DFT results

When Al$_{5}$PdRh$_{4}$ (110) in No. 123 (film thickness 8.3 Å) is calculated with HSE, the computed band-gap energy is 0.00 eV.